DFT-r2SCAN predicts that hexagonal Co1 Sn1 Zr1 [P-62m] has a magnetic moment of 0.00 Bohr magnetons per atom. DFT-r2SCAN predicts that tetragonal Bi1 Mg2 Pt3 [P4/nmm] has a magnetic moment of 0.00 Bohr magnetons per atom. DFT-r2SCAN predicts that monoclinic Bi1 Cu4 Na2 O8 [P2_1/m] (remark: the magnetic order is undecided) has a magnetic moment of 0.06 Bohr magnetons per atom. r²SCAN+rVV10 gives α-BiAsO4 a magnetic moment of 0.00 Bohr magnetons per atom. DFT-r2SCAN gives trigonal O7 Si4 Te1 [P-3m1] a magnetic moment of 0.00 Bohr magnetons per atom. r²SCAN+rVV10 predicts that tetragonal In3 K1 Pt1 [P4/nmm] has a magnetic moment of 0.00 Bohr magnetons per atom. DFT-r2SCAN predicts that orthorhombic Al1 Fe1 Mn2 [Pmma] has a magnetic moment of 0.00 Bohr magnetons per atom. r²SCAN+rVV10 gives cubic Bi1 K2 Se3 Tl1 [P2_13] a magnetic moment of 0.00 Bohr magnetons per atom. HSEsol predicts that monoclinic Cd8 Mg7 Sn1 Te32 Zn16 [Cm] has a magnetic moment of 0.00 Bohr magnetons per atom. DFT-r2SCAN predicts that hexagonal C3 Re4 Ru1 [P-6m2] has a magnetic moment of 0.00 Bohr magnetons per atom. DFT-HSE06 predicts that monoclinic Cd1 Ge1 K2 O4 [Pc] has a magnetic moment of 0.00 Bohr magnetons per atom. DFT-r2SCAN gives monoclinic Cu1 Mn1 S2 [Cm] a magnetic moment of 0.00 Bohr magnetons per atom. DFT-r2SCAN predicts that hexagonal As1 Hf4 N4 Te1 [P6_3/mmc] has a magnetic moment of 0.00 Bohr magnetons per atom. r²SCAN-L gives monoclinic Ag2 C9 Mg4 Mo6 Ta6 [C2/m] a magnetic moment of 0.00 Bohr magnetons per atom. r²SCAN+U gives cryolite-type Na3CuF6 (remark: the magnetic order is undecided) a magnetic moment of 0.20 Bohr magnetons per atom. PBE0 gives monoclinic Cs2 F3 O8 Rb3 Sr2 Ta2 [C2/m] a magnetic moment of 0.00 Bohr magnetons per atom.